formula & space group & method & magnetic moment [μB/atom] \\
\hline
V₂RuOs & Fm-3m, cubic & DFT-r2SCAN & 0.4 \\